According to r2SCAN+rVV10, Be1 Hg3 Se4 (I4̄2m) has a formation energy from the elements of -0.4 eV/atom.

According to HSE, α-AgSO4 (C2/c) has a theoretical energy gap of 1.9 eV.

At the GGA-PBEsol level, S8 Ti7 (Amm2) shows a volume of 15 Å³/atom.

At the rev-vdW-DF2 level, Cs3 Li2 Mg1 P1 S1 Se1 (P4/nmm) shows a ρ_calc of 3.90 g/cm3 and a decomposition energy (negative if stable) of 6 meV/atom.